At the HSE06 level, the (10-10) surface of MgLaPd2Ge2 (P-3m1) (15.0 Å film) shows a density of states within about 0.2 eV of the Fermi energy of 0.424 states/eV per atom. According to LDA, a nanosheet of NbSiSe (P4/nmm) (3-layer stack) has a density of states within about 0.2 eV of the Fermi energy of 0.445 states/eV per atom. At the vdW-DF2 level, YZrCu2Ga2 (11-20) (P-6m2) (4.2 Å thin film) shows a density of states within about 0.2 eV of the Fermi energy of 1.271 states/eV per atom. At the PBEsol level, Ti4Nb4Zn (100) (I4/mmm) (9.4 Å thin film) shows a density of states within about 0.2 eV of the Fermi energy of 1.327 states/eV per atom. According to WC, TaCu (101) (P4/nmm) (10.4 Å thin film) has a density of states within about 0.2 eV of the Fermi energy of 0.801 states/eV per atom. According to r²SCAN+rVV10, Zr5TiZn6 (010) (Cmmm) (6.9 Å thin film) (remark: doubtful) has a density of states within about 0.2 eV of the Fermi energy of 0.845 states/eV per atom. At the BEEF-vdW level, Ti4Co5Ag (P4/mmm) shows a density of states within about 0.2 eV of the Fermi energy of 0.849 states/eV per atom. According to r²SCAN+rVV10, Co2PtNi3Al6 (100) (P2/m) (6.1 Å thin film) (remark: doubtful) has a density of states within about 0.2 eV of the Fermi energy of 0.414 states/eV per atom and a DOS spin polarization near EF of -15.10 %. According to HSE06, La3Si2C2 (I4/mmm) has a density of states within about 0.2 eV of the Fermi energy of 0.564 states/eV per atom. According to r²SCAN+SOC, Ti2PtAgAl2 (11-20) (P-6m2) (4.4 Å thin film) has a density of states within about 0.2 eV of the Fermi energy of 1.223 states/eV per atom. At the PBEsol level, UCu2P2 (11-20) (P-3m1) (3.8 Å thin film) (remark: doubtful) shows a density of states within about 0.2 eV of the Fermi energy of 1.367 states/eV per atom and a largest atomic spin magnetic moment of 1.849 μ_B. According to r2SCAN, RuCo5Ni (11-20) (R3m) (6.3 Å thin film) has a density of states within about 0.2 eV of the Fermi energy of 0.948 states/eV per atom, a DOS spin polarization near EF of -56.91 % and a largest atomic spin magnetic moment of 2.104 μ_B. At the LDA+SOC level, PdAuSb2 (10-10) (P-3m1) (3.7 Å thin film) shows a density of states within about 0.2 eV of the Fermi energy of 0.211 states/eV per atom. According to PBEsol, PdNi2 (0001) (P-3m1) (12.4 Å thin film) has a density of states within about 0.2 eV of the Fermi energy of 1.592 states/eV per atom, a DOS spin polarization near EF of -73.48 % and a largest atomic spin magnetic moment of 0.777 μ_B. According to r2SCAN, Mn6Rh5Pd (010) (Cmmm) (6.4 Å thin film) has a density of states within about 0.2 eV of the Fermi energy of 0.876 states/eV per atom, a DOS spin polarization near EF of 30.98 % and a largest atomic spin magnetic moment of 4.232 μ_B. According to HSE06, Rh2CoSb (100) (I4/mmm) (3.9 Å thin film) has a density of states within about 0.2 eV of the Fermi energy of 0.383 states/eV per atom, a DOS spin polarization near EF of 3.63 % and a largest atomic spin magnetic moment of 2.372 μ_B.